Calculated properties

GeSe in the amorphous state, over 5 supercells of 104 atoms each; PBE0-D3(BJ) on r2SCAN+rVV10 geometries (remark: a learned potential made the glass); computed median energy gap at the Gamma point, counting tail states 1.92 eV
a-In-Ga-O (cation ratio In:Ga = 1:5), O atom (neighbours Ga at 1.85 Å (which has 4 O), Ga at 1.85 Å (4 O), Ga at 1.97 Å (5 O); 2.5 Å from the defect) at an O vacancy (charge 0; the missing O was bonded to 3 Ga; nearest metals Ga at 1.5 Å, Ga at 2.0 Å, Ga at 2.1 Å, In at 3.5 Å and Ga at 3.7 Å); r2SCAN with a full core hole (remark: such values missed their lab check; a learned potential made the glass); E<sub>onset</sub>(with defect) − E<sub>onset</sub>(without defect) for the same atom's O K-edge absorption 0.00 eV; O K-edge XAS centroid shift vs. the same atom in the defect-free structure -0.07 eV
Ta-doped Σ3 (111)[1-10] symmetric tilt grain boundary of fcc Ir, Ir substitutional site, 2.2 Å off the boundary plane, 1 solute/0.77 nm²; r2SCAN meta-GGA (remark: this method missed its lab check); energy of the segregated solute minus that of the solute on a substitutional site in bulk Ir -0.11 eV
•N≡Ga3 dangling bond with an added F, near the interface of SiO<sub>2</sub> on polar-face GaN, N-face GaN(000-1)/SiO<sub>2</sub>, interface no. 2, 1.1 Å on the GaN side; HSE06 hybrid DFT (remark: one site in one model); net magnetic moment (spin only) in charge state +1 1 Bohr magnetons; nearest-neighbour distance of the F atom (F–N), q = +1 1.438 Å; IAO atomic charge of F for the defect in charge state +1 -0.20 e; max. Hirshfeld spin per atom (O, q = +1) 0.74 Bohr magnetons
fluorinated monoclinic HfO<sub>2</sub>(-111) surface (18.3 F/nm²), surface F atom (bonded to Hf, and to Hf of the adsorbate; 0.4 Å above the adsorbate-free surface's top heavy atom) beside intact adsorbed Hf(NEtMe)4, coverage = 0.76/nm2; r2SCAN+rVV10 (remark: the surface is metastable, as it has a lower form; a bond of the surface opens); interatomic distance between bonded F and Hf atoms 1.99 Å; F–Hf bond length to the adsorbate 2.38 Å
In-Ga-Zn oxide (amorphous, 1:2:1 metal atomic ratio), 18 Zn atoms, melt-quench model no. 8, without defects; r2SCAN with semicore states (remark: such values missed their lab check; a learned potential made the glass); overall mean magnitude of the ⁶⁷Zn NMR quadrupolar coupling C_Q 27.6 MHz; mean absolute ⁶⁷Zn C_Q of the 14 ZnO4 sites 27.1 MHz; mean absolute ⁶⁷Zn C_Q of the 3 ZnO5 sites 20.4 MHz
hexagonal gallium nitride, nitrogen–scandium complex (N<sub>i</sub>–Sc<sub>Ga</sub>), N↑ − N↓ equivalent to 1 μB at q = +2 and 2 μB at q = +1; DD-r2SCAN + one-dimensional multiphonon theory with HSE06 coupling (remark: the carrier changes its orbital on the way; from an extrapolated curve; such values missed their lab check badly, and real capture can be far faster); direct multiphonon hole capture cross-section at 300 K, charge state +1 1.9e-17 cm²
cubic ordered Ga<sub>0.25</sub>Al<sub>0.75</sub>P [P-43m], antimony-for-gallium substitution (Sb<sub>Ga</sub>), atomically ordered alloy; r2SCAN with HSE06 band edges (remark: such peaks were too low in GaN); peak emission energy E<sub>em</sub> for electron capture at charge +2 (if radiative) 0.97 eV
cubic AlOs [Pm-3m], free-standing 2.33 nm thick (110) film, number of atomic layers N = 11; PBEsol on rescaled r2SCAN geometries (remark: not checked against measurements); formation energy per atom relative to the parent bulk crystal at 0 K 0.195 eV atom⁻¹; (E − E<sub>bulk</sub>)/A at 0 K (A the nominal surface area) 2.71 J/m^2
amorphous In-Ga-Zn oxide (In:Ga:Zn = 2:1:3), O atom (bonded to 1 In and 2 Zn; 3.27 Å from the defect) at an O vacancy holding two H (charge +2; as one H on metal and a hydroxyl; the missing O was bonded to 3 In and 1 Zn; nearest metals In at 2.1 Å, In at 2.1 Å, Zn at 2.5 Å, In at 2.6 Å and Zn at 3.2 Å); HSE06 on r2SCAN geometries (remark: such values missed their lab check; a learned potential made the glass); C_Q (e²qQ/h) of ¹⁷O 4.30 MHz
ABC-type ZrI<sub>4</sub>/SiCl<sub>4</sub>/H<sub>2</sub> thermal ALD process for ZrSi<sub>2</sub> on Si-terminated ZrSi<sub>2</sub>(021) (axes c < a < b), doses: 10 Pa for 2 s then 100 Pa for 10 s then 100 Pa for 10 s, with 5 s purges; a mean-field microkinetic model on r2SCAN+rVV10//rev-vdW-DF2 (worse than guessing on published processes) (remark: this model missed its lab check; some by-products' volatility is assumed; no growth of ZrSi2; that may be false, as this functional puts deposition too far uphill); net number of Si atoms deposited per unit area per cycle at 400 °C 0.034 atoms/nm²; net number of Zr atoms deposited per unit area per cycle at 400 °C 0.031 atoms/nm²
gaseous CoBr(CO)3, name: bromotricarbonylcobalt; G0W0@ωB97X-D3(BJ)//ωB97X-D3(BJ) (remark: not checked against measurements; a ground state's spin is unsure); binding energy of occupied level 13, counted from the highest, with levels of like energy grouped 17.3 eV; binding energy of occupied level 14, counted from the highest, with levels of like energy grouped 20.0 eV; binding energy of occupied level 15, counted from the highest, with levels of like energy grouped 20.3 eV; binding energy of occupied level 16, counted from the highest, with levels of like energy grouped 22.5 eV; binding energy of occupied level 17, counted from the highest, with levels of like energy grouped 36.2 eV
otherwise clean Ge(001) surface in its 2×1 reconstruction under −1.5% in-plane strain, reaction SiH2Cl* → SiH2* + Cl* (decomposition of an adsorbed fragment; the group's Cl moves to a surface Ge atom that is three or more bonds from its site, and its Si atom bonds to a surface Ge atom that is two bonds from its site) at the two atoms of one dimer (Ge-SiH2Cl and Ge-Cl), periodic surface cell, 2.48 nm²; r2SCAN+rVV10 (remark: the reference surface relaxed to a lower form); transition-state interatomic distance of the Cl–Ge bond made in the reaction 2.32 Å; transition-state interatomic distance of the Si–Ge bond made in the reaction 3.60 Å; R(Si-Cl) in the transition-state geometry, bond broken 2.92 Å; ν<sub>i</sub>(TS), lower bound 161 cm-1
cubic niobium [Im-3m], under uniaxial tension along [111], all other stress components relaxed; r2SCAN meta-GGA (remark: past the first instability in r2SCAN); minimum eigenvalue of the acoustic tensor at 30% tensile strain -1.5 GPa; minimum eigenvalue of the acoustic tensor at 32.5% tensile strain -8.5 GPa
cubic osmium monosilicide [Pm-3m], free-standing 1.15 nm diameter [100] nanowire, 24 atoms/cell, cell formula Os<sub>12</sub>Si<sub>12</sub>; RPBE on rescaled r2SCAN geometries (remark: not checked against measurements; run without spin, though it may be magnetic); formation energy per atom relative to the parent bulk crystal at 0 K 0.588 eV atom⁻¹; (E − E<sub>bulk</sub>)/A at 0 K (A the nominal surface area) 2.09 J/m^2
orthorhombic molybdenum mononitride [Pnma], chromium diffusion by exchange with a vacancy, substituting for Mo, with an Mo vacancy partner, cell setting b < c < a; RPBE on r2SCAN geometries (remark: the same calculation in r2SCAN missed its lab check; the perfect host can distort, which makes this less sure); Q at fixed vacancy concentration 2.23 eV
hexagonal lanthanum oxide [P-3m1], cobalt-for-lanthanum substitution (Co<sub>La</sub>), charge +2, spin 3, about Cs symmetry, nucleus: O with 1 Co at 1.79 Å and 3 La at 2.61 to 2.77 Å, 1.79 Å from the atom with the most spin; HSE06 hybrid DFT (remark: a lower, rearranged state exists); ¹⁷O isotropic hyperfine coupling constant -11.7 MHz; anisotropic part b of the ¹⁷O hyperfine interaction (A∥ = a<sub>iso</sub> + 2b) 1.87 MHz; eQV_zz/h at the ¹⁷O nucleus 2.20 MHz; nuclear quadrupole coupling asymmetry η 0.58; spin-up minus spin-down electron count in the atom's Voronoi cell 0.451 electrons; N<sub>s</sub>↑ − N<sub>s</sub>↓ in the atom's PAW sphere 0.011 electrons
Rh [Fm-3m], cleavage on the (211) plane, cut between atomic planes 0.78 Å apart; r2SCAN+rVV10 on r2SCAN geometries (remark: not checked against measurements; r2SCAN probably overstates the clean faces' magnetism); work of cleavage into two relaxed (1×1) surfaces 6.03 J/m^2; sum of the unrelaxed surface energies of the two cleavage faces (γ<sub>1</sub> + γ<sub>2</sub>) 6.19 J/m^2; ideal cleavage strength (rigid separation, estimated at the opening where the r2SCAN stress peaks) 35.8 GPa
adsorbed Mg monomer at a type-B step (triangular microfacet) on Cu(111); transition-state theory on PBEsol with r2SCAN+rVV10's prefactor (remark: the same calculation in r2SCAN+rVV10 missed its lab check on barriers); jump rate per path parallel to the step at its foot, 25 °C 2.8e+09 s⁻¹; jump rate per path parallel to the step at its foot, 100 °C 1.1e+10 s⁻¹; jump rate per path parallel to the step at its foot, 250 °C 5.4e+10 s⁻¹; jump rate per path parallel to the step at its foot, 400 °C 1.3e+11 s⁻¹
α-quartz SiO<sub>2</sub>(10-10) with a vicinal silanol density of 7.6 nm⁻², etch step (*O)2SiF2 + HF(g) → (*O)SiF3 + *OH (HF breaking the Si-O back bond, with a neighbouring group of the surface as the proton's relay; once the site has reacted with 1 HF), supercell cross-section 1.31 nm²; HSE06-D3(BJ)//r2SCAN+rVV10; computed electronic gap of the starting thin slab model, counting surface states 7.31 eV; vacuum-aligned HOMO level of the starting slab -9.23 eV; E<sub>LUMO</sub> − E<sub>vac</sub> of the slab before reaction -1.92 eV; computed electronic band gap of the thin slab in the transition structure, with surface states included 7.19 eV; computed energy gap E<sub>g</sub> of the thin slab with its surface states after reaction, before product desorption 7.28 eV
In-Ga-Zn oxide (amorphous, 10:1:1 metal atomic ratio), O atom (bonded to 4 In at 2.11 to 2.53 Å), melt-quench model no. 7, without defects; r2SCAN with semicore states (remark: such values missed their lab check; a learned potential made the glass); C_Q (e²qQ/h) of ¹⁷O -1.00 MHz
cubic gold [Fm-3m], Mg on Au's site at the 1/2⟨110⟩ 60° dislocation, dislocation with b = 1/2⟨110⟩ lying along ⟨110⟩ in the (111) slip plane, defect–image distance 8.7 Å along the line; DFT (PBEsol); nearest-neighbor distance of Mg in the bulk 2.86 Å; q_Löwdin(Mg), bulk 1.04 e
zincite (zinc oxide), ruthenium-for-zinc substitution (Ru<sub>Zn</sub>), charge 0, spin 2, about Cs symmetry, nucleus: Ru with 4 O at 2.08 to 2.21 Å, part of the defect and with the most spin; DD-PBE0 on HSE06 geometries (remark: not checked against measurements); C<sub>Q</sub>(¹⁰¹Ru) -187 MHz
zinc-blende aluminum arsenide, tellurium–carbon complex (Te<sub>As</sub>–C<sub>As</sub>), charge 0, Cs symmetry, local vibrational mode: the 8th highest of 13 found about its light atoms, mostly of atoms other than the defect's C, in a phonon gap; r2SCAN meta-GGA (remark: its lab check passed, but had no case like this; further local modes may be missing); harmonic vibrational wavenumber 309 cm-1
orthorhombic Ru<sub>2</sub>Si [Pnma], vacancy–nitrogen complex (V<sub>Ru</sub>–N<sub>i</sub>), vacancy on the 4c Ru site whose nearest neighbor is Si at 2.44 Å, in a hole beside the vacant site; r2SCAN meta-GGA; Ω<sub>rel</sub> (supercell size: 192 sites) 3.5 Å³; shortest defect–Si distance 1.75 Å; N defect to vacant-site-center distance 2.13 Å; Bader charge of the N defect atom -1.45 e
aqueous conversion of [Zr(C2O4)2(OH)(H2O)3]⁻ (dodecahedral, singlet, ligand bound by 4 carboxyl O) to [Zr(C2O4)2(OH)(H2O)2]⁻ (pentagonal bipyramidal, singlet, ligand bound by 4 carboxyl O), balanced by liquid water; ligand, in any protonation state: oxalate; r2SCAN-D4/SMD//B3LYP-D4 with no outer waters (remark: not checked against measurements); ΔG⦵ at 25 °C -10.3 kJ mol⁻¹
P21/c ZrO<sub>2</sub> with 3.12% of the cations replaced by Al and 3.12% by V, fully relaxed Zr<sub>30</sub>AlVO<sub>64</sub> supercell, one special quasi-random structure; DFT-LDA; tr(ε^S)/3 (static, relative) 23.1; smallest principal value of ε<sub>r</sub>^S (static) 16.7; intermediate principal low-frequency dielectric constant at constant strain, ionic plus electronic 22.3; maximum principal value of the clamped static dielectric tensor (constant strain) 30.3
amorphous In-Ga-Zn oxide (In:Ga:Zn = 5:1:6), Zn atom (bonded to 4 O; 2.44 Å from the defect) at interstitial H (charge +1; as a hydroxyl; nearest metals Zn at 2.4 Å, Ga at 2.5 Å, In at 2.7 Å, In at 2.7 Å and In at 3.0 Å); r2SCAN meta-GGA (remark: not checked against measurements; a learned potential made the glass; includes a lasting rearrangement of the glass; without the cell's charged background, about 0.2 eV higher per unit of positive charge; with the core hole its sign may differ); Zn 1s binding energy shift in the initial-state approximation, relative to the Zn mean in the pristine film -0.02 eV; change in the atom's initial-state Zn 1s binding energy on introducing the defect 0.02 eV
In<sub>2</sub>O<sub>3</sub> in the amorphous state, O atom (bonded to 4 In; 2.66 Å from the defect) at interstitial H (charge -1; as H on metal; nearest metals In at 1.9 Å, In at 2.1 Å, In at 2.9 Å, In at 3.3 Å and In at 3.4 Å); HSE06 on r2SCAN geometries (remark: such values missed their lab check; a learned potential made the glass; usually not the lowest form at this charge); C_Q (e²qQ/h) of ¹⁷O 2.15 MHz
gaseous MoBr2(CO)4, name: dibromotetracarbonylmolybdenum; binary-encounter-Bethe (BEB) theory on G0W0 levels//ωB97X-D3(BJ) (remark: not checked against measurements); Maxwellian EII rate coefficient at kT_e = 2 eV 1.1e-15 m³/s; Maxwellian EII rate coefficient at kT_e = 3 eV 7.3e-15 m³/s; Maxwellian EII rate coefficient at kT_e = 5 eV 4.1e-14 m³/s; Maxwellian EII rate coefficient at kT_e = 10 eV 1.9e-13 m³/s
SiO2 on Si0.75Ge0.25(001) strained to Si, Si dangling bond (backed by two Si and one Ge, a model of the Pb1 centre) near the interface, 1.0 Å into the Si0.75Ge0.25 from interface 1, total charge 0, reaction: Si-F + H2O → Si-OH + HF; HISS (remark: one path at one site in one model; not checked against measurements); energy difference between final and initial states, E<sub>f</sub> − E<sub>i</sub> 0.41 eV
Sc atom dissolved interstitially in amorphous La<sub>2</sub>O<sub>3</sub>, charge state +3, averaged over the lowest-energy site in each cell; r2SCAN meta-GGA (remark: this method missed its lab check; a learned potential made the glass); NN distance around Sc 1.99 Å